Computed values

ordered Sn0.25Si0.25Ge0.5 [P3m1, #156], uniaxially strained by -3% along [1-100] by MACE-MPA-0 (machine-learned potential) -> V/N 25 Å³/atom
TiHfSr2O6 [P4/mmm, #123] by PW91 -> V/N 13 Å³/atom
Co5HgO8 [F-43m, #216] by PBE+U -> V/N 10 Å³/atom
Nb3ZrHfCN4 [Imm2, #44] by DFT-PBE -> V/N 11 Å³/atom